Task: estimate the r2SCAN meta-GGA result for a neutral Y vacancy in YZnIn6 in P4/mmm (32-atom cell, from the pure elements).
Answer: ΔEf 2.2 eV

Task: estimate the HSE06 hybrid DFT result for FeRhCaP₂ in F222.
Answer: density of states within about 0.4 eV of the Fermi energy 0.223 states/eV per atom

Q: What does r2SCAN meta-GGA give for the (001) surface of Zr2TiN2 in C2/m (11.3 Å film)?
A: The electron work function is 3.1 eV.

Q: What does HSE12 give for the (100) surface of Al2S3 in C2/m (7.4 Å film)?
A: The ionisation energy is 7.1 eV.

Task: estimate the r2SCAN meta-GGA result for neutral lanthanum on the magnesium site (LaMg) in Zn₄Cu₃La₂Mg in P4̄m2 (periodic cell with 40 atoms).
Answer: average outward relaxation of the first-neighbor shell around the defect 0.179 Å and largest displacement of a host atom 0.253 Å

Task: estimate the MACE-MPA-0 (machine-learned potential) result for ordered Mg₀.₅Cd₀.₅O in Pmmn.
Answer: lowest Γ-point phonon frequency excluding acoustic modes (imaginary reported as negative) 88.38 cm-1

Task: estimate the HSE06 hybrid DFT result for Cu3GaAl2Se6 in C2.
Answer: calculated widest DOS gap near the Fermi level EF 1.931 eV and calculated HOMO-LUMO gap 1.931 eV

Q: What does DFT (PBEsol) give for a neutral oxygen vacancy (VO) in H₄FeO₂Br₂ in C2/m (periodic cell with 36 atoms)?
A: The calculated HOMO-LUMO gap is 0.037 eV.

Q: What does HSE03 give for a (0 1 0) slab of NaO₃ in Imm2 (8.1 Å thick film)?
A: The calculated Eg is 0.0 eV.

Task: estimate the r2SCAN meta-GGA result for SnPbK₂GeSe₄ in Cm.
Answer: mixing energy relative to K₂PbSn₂Se₄ and K₂PbGe₂Se₄ in the C2/m structure -3.142 meV/atom

Q: What does DFT (PBEsol) give for Mn3FeNi2 in P4/mmm?
A: The formation energy per atom is 0.1 eV atom⁻¹.

Q: What does r2SCAN meta-GGA give for a neutral indium vacancy (VIn) (site 2 of 3) in In₈RhCa₂ in P4/mmm (periodic cell with 33 atoms)?
A: The density of states within about 0.4 eV of the Fermi energy is 0.405 states/eV per atom.

Task: estimate the DFT (PBEsol) result for a (101) film of PdAuAl4 (about 14 Å thick ({111} on the underlying cubic axes)).
Answer: lattice constant a 4.181 Å, b 7.327 Å, average nearest-neighbor distance 2.530 Å and vertical distance between the top and bottom atoms 11.58 Å

Task: estimate the r2SCAN meta-GGA result for a (1 1 0) slab of ordered FeGa₀.₂Al₀.₈ in P4/mmm (4.0 Å thick film) (remark: doubtful: the reference from which the result counts may be unsound).
Answer: surface energy σ 1.2 J/m²

Q: What does r2SCAN meta-GGA give for NiPS in Pca21?
A: The calculated Eg is 0.0 eV.

Task: estimate the r2SCAN meta-GGA result for a neutral Ta vacancy in FeTa2S6 in C2/m (27-atom cell).
Answer: density of states within about 0.4 eV of the Fermi energy 0.192 states/eV per atom, DOS spin polarization near EF -25.43 %, net μ_spin per cell 7.003 Bohr magnetons and largest single-site spin moment (m_max) 2.453 Bohr magnetons

Task: estimate the MS-PBEl result for the (110) surface of CoVO4 in Cmcm (13.5 Å film) (remark: doubtful).
Answer: ionisation energy 5.0 eV

Task: estimate the r2SCAN meta-GGA result for a (0 1 0) slab of AgCaGe₂ in Pnma (10.8 Å thick film).
Answer: electron work function 3.8 eV

Q: What does optPBE-vdW give for the neutral copper self-interstitial (Cuᵢ) in CuRb₂F₅ in P4/mmm (periodic cell with 32 atoms)?
A: The net μ_spin per cell is 1 Bohr magnetons and the largest single-site spin moment (m_max) is 0.906 Bohr magnetons.

Task: estimate the DFT (PBEsol) result for Au substituting for Cu (site 1 of 3) in Ca2Cu4Ga3Si in P-4m2 (12.5% Au).
Answer: density of states within about 0.4 eV of the Fermi energy 0.404 states/eV per atom

Task: estimate the DFT (PBEsol) result for a (1 0 0) slab of OsLaGe₃ in I4mm (8.8 Å thick film).
Answer: electron work function 4.3 eV

Task: estimate the DFT-LDA result for a (0 1 0) slab of HfCu₂Tl₂S₄ in C2/m (5.6 Å thick film).
Answer: ionisation energy 4.7 eV

Q: What does DFT (PBEsol) give for the (110) surface of half-Heusler ScNiBi in F-43m (4.4 Å film)?
A: The EA is 3.5 eV.

Task: estimate the HSE06 hybrid DFT result for a tungsten dopant on a copper site (WCu) in CuSrO₂ in Cmcm (12.5% W substitution) (remark: doubtful: the cells may differ in a second way, such as a distortion that only some of them made, so their differences needn't come from the stated change).
Answer: density of states within about 0.4 eV of the Fermi energy 0.109 states/eV per atom

Q: What does r2SCAN meta-GGA give for L12 Pt₃Fe in Pm3̄m?
A: The density of states within about 0.4 eV of the Fermi energy is 0.795 states/eV per atom, the DOS spin polarization near EF is -32.07 %, the largest single-site spin moment (m_max) is 3.580 Bohr magnetons and the orbital moment of the most magnetic element is 0.068 Bohr magnetons.
In the lab, it shows an ordered moment of 3.3 μB (Cu3Au type, for Fe, atomically ordered, neutron diffraction).

Task: estimate the MS0 result for a (001) slab of AuNi (~14 Å thick, outermost Au replaced by Cu) (remark: doubtful).
Answer: electron work function 4.2 eV

Q: What does r2SCAN meta-GGA give for Pd substituting for Ta in TaCo2 in Fd-3m (1 in 8)?
A: The density of states within about 0.4 eV of the Fermi energy is 1.111 states/eV per atom, the DOS spin polarization near EF is -19.22 %, the net μ_spin per cell is 20.91 Bohr magnetons and the largest single-site spin moment (m_max) is 1.439 Bohr magnetons.

Q: What does r2SCAN meta-GGA give for Ni₂PtCoGe₂ in P4mm?
A: The density of states within about 0.4 eV of the Fermi energy is 0.801 states/eV per atom.

Q: What does HSE06 hybrid DFT give for a (0 0 1) slab of Ag₈Pt in I4/mmm (6.0 Å thick film) (remark: doubtful: it includes the strain energy of another functional's geometry)?
A: The surface energy σ is 1.0 J/m².

Task: estimate the DFT-LDA result for the (001) surface of ZrPdSb in Pnma (15.8 Å film).
Answer: electron work function 4.0 eV

Task: estimate the PBEsol+DMFT result for an indium dopant on a platinum site (InPt) (site 3 of 3) in Pt₃TiSSe₇ in Cm (substitution level 1/6).
Answer: max. long-lived d moment (PM state) 0.061 Bohr magnetons and max. d-shell μ_inst 1.465 Bohr magnetons

Q: What does r2SCAN meta-GGA give for a neutral germanium vacancy (VGe) (site 1 of 3) in PtCu₃La₂Ge₄ in P4̄m2 (30-atom supercell, elemental reference states)?
A: The ΔEf is 1.1 eV.